crystal	space group	system	method	maximum host-atom displacement [Å]
vulcanite (CuTe)	Pmmn	neutral O$_\text{i}$, 32-atom host supercell	PBE+D3(BJ)	0.290
cubic BaSnO$_3$	Pm-3m	neutral O$_\text{i}$, 40-atom host supercell	PBE	0.593
NiSi$_3$P$_4$	Fmm2	neutral Li$_\text{i}$, 32-atom supercell at +0.75% (110) epitaxial strain	PBEsol	0.092
Ni8CO	P4/mmm	neutral B interstitial, 40-atom cell	PBEsol	0.142